Computed values

formula; case; method; remark; harmonic frequency [cm^-1]; ν̃_harm with H replaced by ²H [cm^-1]
hydroxylated α-cristobalite SiO2(101) (single silanols, 4.9 OH/nm²); "band of the C-C stretch of CH2 bonded to C and O (mixed with the rock of CH2 bonded to C and O; one mode per cell) at the reacting site after the step O-HfCl3* + glycol → O-HfCl2(OCH2CH2OH)* + HCl (earlier: HfCl4 binds at O-H and loses Cl as HCl), 1.6 nm² per periodic cell"; r2SCAN+rVV10; "such values missed their lab check in r2SCAN+rVV10; the product may have lower forms"; 912; 759